| crystal | space group | case | method | remark | surface energy [J/m²] | measured |
|---|---|---|---|---|---|---|
| GaAlAsSb | R3m | (11-20) surface, 4.1 Å film | MACE-MPA-0 (machine-learned potential) | - | 0.5 | - |
| ordered Sc0.6Ga0.4N | I4/mmm | (110)-oriented surface, 6.6 Å slab | DFT (PBEsol) | - | 1.1 | - |
| ZrN | P6_3/mmc | (10-10)-oriented surface, 10.9 Å slab | PET-OMat-S (machine-learned potential) | - | 1.5 | - |
| low quartz (SiO2) | - | (0001)-oriented surface, 5.5 Å slab | LAK | doubtful: it includes the strain energy of another functional's geometry | 2.6 | SiO2 (quartz, P3121): mean surface energy 0.78 J/m² (powder) |
| Ti3CN2 | C2/c | (010)-oriented surface, 13.5 Å slab | DFT (PBEsol) | - | 3.5 | - |
| CoNiAs2 | P-3m1 | (11-20) surface, 7.2 Å film | DFT-LDA | doubtful: it includes the strain energy of another functional's geometry | 1.4 | - |
| B2 TiCo | Pm-3m | (110)-oriented surface, 4.2 Å slab | DFT (PBE) | - | 1.8 | - |
| PbSiGe2 | R3m | (11-20) surface, 4.2 Å film | DFT (PBEsol) | - | 0.6 | - |
| GaFe2N3 | Imm2 | (010)-oriented surface, 18.9 Å slab | RPBE | doubtful: it includes the strain energy of another functional's geometry | 1.2 | - |
| TiGeSi | C2/c | (001)-oriented surface, 4.3 Å slab | DFT (PBEsol) | - | 1.8 | - |
| AlGa2N3 | Imm2 | (010)-oriented surface, 14.3 Å slab | revPBE | doubtful: it includes the strain energy of another functional's geometry | 1.7 | - |
| cotunnite-type CaF2 | - | (010)-oriented surface, 5.5 Å slab | SevenNet-0+D3(BJ) (machine-learned potential) | - | 0.8 | CaF2 (fluorite, Fm-3m): surface energy 0.45 J/m² (controlled cleavage) |
| ZrO2 | Pnma | (010) surface, 6.0 Å film | rigid-ion Morse (force field) | - | 1.0 | ZrO2 (monoclinic, P21/c): mean surface energy 3.4 J/m² (surface enthalpy, anhydrous surface, averaged over facets, calorimetry on nanoparticles) |
| Zn5S2Se2Te | R3m | (11-20)-oriented surface, 7.9 Å slab | DFT (PBE) | doubtful: it includes the strain energy of another functional's geometry | 0.3 | - |
| W | - | (111)-oriented surface, 4.6 Å slab | SevenNet-l3i5 (machine-learned potential) | - | 6.1 | W (Im-3m): mean surface energy 2.8 J/m² (crystal-vapor) |
| Ti5Te2Se2 | C2/m | (110)-oriented surface, 13.4 Å slab | PET-OMat-S (machine-learned potential) | - | 1.1 | - |
| ordered W0.5Mo0.5Si2 | C2/m | (100)-oriented surface, 3.9 Å slab | DFT (PBEsol) | - | 2.7 | - |
| Ag2GeO3 | Pmmn | (100) surface, 9.1 Å film | r2SCAN meta-GGA | - | 0.7 | - |
| TaAs2 | C2/m | (001) surface, 13.5 Å film | optB88-vdW | doubtful: it includes the strain energy of another functional's geometry | 1.9 | - |
| CuSc2GeN4 | P-6m2 | (11-20)-oriented surface, 8.5 Å slab | vdW-DF | doubtful: it includes the strain energy of another functional's geometry | 0.8 | - |
| VCo2Sn | Fm-3m | (110) surface, 4.3 Å film | RPBE | doubtful: it includes the strain energy of another functional's geometry | 1.2 | - |
| Al2InAsSb2 | P3m1 | (11-20)-oriented surface, 4.4 Å slab | r2SCAN meta-GGA | doubtful: it includes the strain energy of another functional's geometry | 0.4 | - |
| Ni2CuSn | Ama2 | (100) surface, 6.5 Å film | RPBE | doubtful: it includes the strain energy of another functional's geometry | 1.2 | - |
| CaCl2-type CaBr2 | Pnnm | (001) surface, 6.5 Å film | PBE+D3(BJ) | doubtful: it includes the strain energy of another functional's geometry | 0.5 | - |